DFT results

| Compound | Case | Method | Remark | TS C···H distance (bond cleavage) [angstrom] | Magnitude of the imaginary vibrational wavenumber at the saddle point, slab kept rigid [cm^-1] | Bader charge on the adsorbate in the transition state (net) [e] | ΔZPE‡ (forward) [eV] |
|---|---|---|---|---|---|---|---|
| reaction Ru(C6H6)(chd)* → Ru(cyclo[CCHCHCHCHCH])(chd)* + H* on Al-terminated RuAl(100) precovered with 14.9 Al per nm² | 1.61 nm² cell, chd: 1,3-cyclohexadiene | rev-vdW-DF2 | the layer is metastable | 1.52 | 1060 | -1.11 | -0.18 |
| reaction chd* → cyclo[CH2CHCHCHCHCH]* + H* on Ru(0001) precovered with 3.1 Me-amd per nm² | 1.59 nm² cell, Me-amd: N,N'-dimethylacetamidinate, chd: 1,3-cyclohexadiene | rev-vdW-DF2 | - | 1.38 | 582 | -0.55 | -0.13 |